DFT results

When a complex of a W-for-Hf substitution and H in an interstitial position in monoclinic HfO2 (P21/c) (charge -1, spin 1, about C1 symmetry, nucleus: H with 1 W at 1.64 Å, part of the defect, 1.64 Å from the atom with the most spin) is calculated with PBEsol on HSE06 geometries, the isotropic ¹H hyperfine coupling a is -31.9 MHz, the axial ¹H hyperfine coupling b (A∥ = a + 2b) is 9.59 MHz and the net spin on the atom (in its Voronoi cell) is 0.080 electrons.